Computed values

At the ωB97M-V/SMD//B3LYP-D4 level, the third transition state in the aqueous cleavage of the B-O bond of BF2-OSi(OH)3 (a cluster model of borosilicate glass) by H2F3⁻ (3 further explicit waters, etchant at 1 mol/L, associative path; at this point: B-F forms and B-O breaks) shows a B-O Wiberg bond order (bond to the leaving group) of 0.06, an intrinsic atomic orbital (IAO) charge on the B center of 1.14 e and an intrinsic atomic orbital (IAO) charge of the departing oxygen of -0.92 e.